A freestanding sheet of VS2 was studied in GGA-PBE, where its formation energy from the elements equals -0.9 eV per atom.
Within revPBE, Ba3HfSn2O9 in Cmmm (remark: doubtful: it includes the strain energy of another functional's geometry) is found to have a formation energy from the elements of -2.4 eV per atom.